vacancy-compensated Sr-doped Pca2₁ ZrO<sub>2</sub>, Sr on 3.12% of cation sites and vacancies on 1.56% of O sites, (111) film at +2% biaxial strain, one quasi-random Zr31SrO63 cell, uniform polarization reversal through the tetragonal structure / r2SCAN+rVV10 (remark: not checked against measurements; the tetragonal structure is distorted; the reversed state isn't stable) / barrier to reach the tetragonal phase: 20.8 meV per formula unit
Hf<sub>0.5</sub>Zr<sub>0.5</sub>O<sub>2</sub>:(Al,Nb) in the polar Pca2₁ phase, on 12.5% and 12.5% of cation sites respectively, stress-free, one quasi-random Hf12Zr12Al4Nb4O64 cell, uniform polarization reversal through the tetragonal structure / r2SCAN+rVV10 (remark: not checked against measurements; the tetragonal structure is distorted; the reversed state isn't stable) / barrier to reach the tetragonal phase: 14.0 meV per formula unit
polar orthorhombic (Pca21) Hf0.5Zr0.5O2 with La on 12.5% of the cation sites, Ti on 6.25% of the cation sites and compensating vacancies on 3.12% of the O sites, stress-free, one quasi-random Hf13Zr13La4Ti2O62 cell, uniform polarization reversal through the tetragonal structure / HSE06 on r2SCAN+rVV10 geometries (remark: not checked against measurements; the tetragonal structure is distorted; the reversed state isn't stable) / barrier to reach the tetragonal phase: 33.9 meV per formula unit
vacancy-compensated Ga-doped Pca2₁ ZrO<sub>2</sub>, Ga on 12.5% of cation sites and vacancies on 3.12% of O sites, stress-free, one quasi-random Zr28Ga4O62 cell, uniform polarization reversal through the tetragonal structure / HSE06 on r2SCAN+rVV10 geometries (remark: not checked against measurements; the polar phase is strongly distorted; the reversed state isn't stable) / barrier to reach the tetragonal phase: 4.2 meV per formula unit
Pca2_1 ZrO<sub>2</sub>:(La,Ga) with 6.25% La and 6.25% Ga on the cation sublattice and 3.12% charge-compensating V_O on the O sublattice, stress-free, one quasi-random Zr28La2Ga2O62 cell, uniform polarization reversal through the tetragonal structure / r2SCAN+rVV10 (remark: not checked against measurements; the polar phase is strongly distorted; the tetragonal structure is distorted; the reversed state isn't stable) / barrier to reach the tetragonal phase: 1.7 meV per formula unit
polar orthorhombic (Pca21) Hf0.5Zr0.5O2 with Y on 12.5% of the cation sites and compensating vacancies on 3.12% of the O sites, stress-free, one quasi-random Hf14Zr14Y4O62 cell, uniform polarization reversal through the tetragonal structure / r2SCAN+rVV10 (remark: not checked against measurements; the reversed state isn't stable) / barrier to reach the tetragonal phase: 18.8 meV per formula unit
polar orthorhombic (Pca21) ZrO<sub>2</sub> with La on 12.5% of the cation sites and compensating vacancies on 3.12% of the O sites, with the dopants filling adjacent cation planes in turn, normal to the polar phase's b axis, stress-free, Zr28La4O62 cell, uniform polarization reversal through the tetragonal structure / HSE06 on r2SCAN+rVV10 geometries (remark: not checked against measurements; the tetragonal structure is distorted; the reversed state isn't stable) / barrier to reach the tetragonal phase: 13.5 meV per formula unit
Pca2_1 ZrO<sub>2</sub>:(Al,Si) with 12.5% Al and 6.25% Si on the cation sublattice and 3.12% charge-compensating V_O on the O sublattice, stress-free, one quasi-random Zr26Al4Si2O62 cell, uniform polarization reversal through the tetragonal structure / HSE06 on r2SCAN+rVV10 geometries (remark: not checked against measurements; the polar phase is strongly distorted; the tetragonal structure is distorted; the reversed state isn't stable) / barrier to reach the tetragonal phase: 3.1 meV per formula unit
vacancy-compensated Sm-doped Pca2₁ ZrO<sub>2</sub>, Sm on 18.8% of cation sites and vacancies on 4.69% of O sites, stress-free, one quasi-random Zr26Sm6O61 cell, uniform polarization reversal through the tetragonal structure / r2SCAN+rVV10 (remark: not checked against measurements; the polar phase is strongly distorted; the reversed state isn't stable) / barrier to reach the tetragonal phase: 0.6 meV per formula unit
Hf<sub>0.5</sub>Zr<sub>0.5</sub>O<sub>2</sub>:Ge (polar orthorhombic, Pca2_1) with Ge on 6.25% of cation sites and 3.12% of O sites vacant, the vacancies uncompensated, stress-free, one quasi-random Hf15Zr15Ge2O62 cell, uniform polarization reversal through the tetragonal structure / r2SCAN+rVV10 (remark: not checked against measurements; the tetragonal structure is distorted; the reversed state isn't stable) / barrier to reach the tetragonal phase: 29.9 meV per formula unit
polar orthorhombic (Pca21) HfO2 with Y on 12.5% of the cation sites, Ge on 6.25% of the cation sites and compensating vacancies on 3.12% of the O sites, stress-free, one quasi-random Hf26Y4Ge2O62 cell, uniform polarization reversal through the tetragonal structure / r2SCAN+rVV10 (remark: not checked against measurements; the tetragonal structure is distorted; the reversed state isn't stable) / barrier to reach the tetragonal phase: 31.5 meV per formula unit
polar orthorhombic (Pca21) HfO2 with La on 12.5% of the cation sites, Ce on 6.25% of the cation sites and compensating vacancies on 3.12% of the O sites, stress-free, one quasi-random Hf26La4Ce2O62 cell, uniform polarization reversal through the tetragonal structure / r2SCAN+rVV10 (remark: not checked against measurements; the polar phase is strongly distorted; the tetragonal structure is distorted; the reversed state isn't stable) / barrier to reach the tetragonal phase: 20.3 meV per formula unit
polar orthorhombic (Pca21) ZrO2 with Ba on 3.12% of the cation sites and compensating vacancies on 1.56% of the O sites, (001) film at -1% biaxial strain, one quasi-random Zr31BaO63 cell, uniform polarization reversal through the tetragonal structure / r2SCAN+rVV10 (remark: not checked against measurements; the reversed state isn't stable) / barrier to reach the tetragonal phase: 41.5 meV per formula unit
Pca2_1 ZrO<sub>2</sub>:(Al,Gd) with 6.25% Al and 6.25% Gd on the cation sublattice and 3.12% charge-compensating V_O on the O sublattice, stress-free, one quasi-random Zr28Al2Gd2O62 cell, uniform polarization reversal through the tetragonal structure / HSE06 on r2SCAN+rVV10 geometries (remark: not checked against measurements; a more distorted form of the stress-free polar phase is lower; the tetragonal structure is distorted; the reversed state isn't stable) / barrier to reach the tetragonal phase: 13.0 meV per formula unit
polar orthorhombic (Pca21) ZrO<sub>2</sub> with Si on 6.25% of the cation sites, stress-free, one quasi-random Zr30Si2O64 cell, uniform polarization reversal through the tetragonal structure / HSE06 on r2SCAN+rVV10 geometries (remark: not checked against measurements; the reversed state isn't stable) / barrier to reach the tetragonal phase: 8.1 meV per formula unit
vacancy-compensated Ga-doped Pca2₁ Hf<sub>0.5</sub>Zr<sub>0.5</sub>O<sub>2</sub>, Ga on 12.5% of cation sites and vacancies on 3.12% of O sites, stress-free, one quasi-random Hf14Zr14Ga4O62 cell, uniform polarization reversal through the tetragonal structure / r2SCAN+rVV10 (remark: not checked against measurements; the tetragonal structure is distorted; the reversed state isn't stable) / barrier to reach the tetragonal phase: 13.0 meV per formula unit
polar orthorhombic (Pca21) Hf0.5Zr0.5O2 with Gd on 12.5% of the cation sites, Ti on 6.25% of the cation sites and compensating vacancies on 3.12% of the O sites, stress-free, one quasi-random Hf13Zr13Gd4Ti2O62 cell, uniform polarization reversal through the tetragonal structure / HSE06 on r2SCAN+rVV10 geometries (remark: not checked against measurements; the polar phase is strongly distorted; the tetragonal structure is distorted; the reversed state isn't stable) / barrier to reach the tetragonal phase: 32.7 meV per formula unit
vacancy-compensated Lu-doped Pca2₁ HfO<sub>2</sub>, Lu on 18.8% of cation sites and vacancies on 4.69% of O sites, stress-free, one quasi-random Hf26Lu6O61 cell, uniform polarization reversal through the tetragonal structure / r2SCAN+rVV10 (remark: not checked against measurements; the polar phase is strongly distorted; a more distorted form of the stress-free polar phase is lower; the tetragonal structure is distorted; the reversed state isn't stable) / barrier to reach the tetragonal phase: 20.4 meV per formula unit
polar orthorhombic Hf<sub>0.5</sub>Zr<sub>0.5</sub>O<sub>2</sub> (Pca2₁) with N on 6.25% of anion sites, charge-compensated by vacancies on 3.12% of O sites, stress-free, one quasi-random Hf16Zr16O58N4 cell, uniform polarization reversal through the tetragonal structure / HSE06 on r2SCAN+rVV10 geometries (remark: not checked against measurements; the reversed state isn't stable) / barrier to reach the tetragonal phase: 19.8 meV per formula unit
polar orthorhombic (Pca21) ZrO2 with Al on 12.5% of the cation sites, Ge on 6.25% of the cation sites and compensating vacancies on 3.12% of the O sites, stress-free, one quasi-random Zr26Al4Ge2O62 cell, uniform polarization reversal through the tetragonal structure / HSE06 on r2SCAN+rVV10 geometries (remark: not checked against measurements; the polar phase is strongly distorted; the tetragonal structure is distorted; the reversed state isn't stable) / barrier to reach the tetragonal phase: 18.7 meV per formula unit
polar orthorhombic (Pca21) HfO2 with Y on 12.5% of the cation sites, Ce on 6.25% of the cation sites and compensating vacancies on 3.12% of the O sites, stress-free, one quasi-random Hf26Y4Ce2O62 cell, uniform polarization reversal through the tetragonal structure / HSE06 on r2SCAN+rVV10 geometries (remark: not checked against measurements; the polar phase is strongly distorted; the tetragonal structure is distorted; the reversed state isn't stable) / barrier to reach the tetragonal phase: 11.9 meV per formula unit
polar orthorhombic (Pca21) ZrO2 with Pb on 6.25% of the cation sites and compensating vacancies on 3.12% of the O sites, stress-free, one quasi-random Zr30Pb2O62 cell, uniform polarization reversal through the tetragonal structure / HSE06 on r2SCAN+rVV10 geometries (remark: not checked against measurements; the tetragonal structure is distorted; the reversed state isn't stable) / barrier to reach the tetragonal phase: 37.8 meV per formula unit
polar orthorhombic (Pca21) ZrO2 with Mg on 3.12% of the cation sites and compensating vacancies on 1.56% of the O sites, (111) film at -3% biaxial strain, one quasi-random Zr31MgO63 cell, uniform polarization reversal through the tetragonal structure / HSE06 on r2SCAN+rVV10 geometries (remark: not checked against measurements; the tetragonal structure is distorted; the reversed state isn't stable) / barrier to reach the tetragonal phase: 16.7 meV per formula unit
polar orthorhombic (Pca21) HfO2 with Y on 12.5% of the cation sites and compensating vacancies on 3.12% of the O sites, with the dopants filling adjacent cation planes in turn, normal to the polar phase's a axis, stress-free, Hf28Y4O62 cell, uniform polarization reversal through the tetragonal structure / r2SCAN+rVV10 (remark: not checked against measurements; the tetragonal structure is distorted; the reversed state isn't stable) / barrier to reach the tetragonal phase: 41.5 meV per formula unit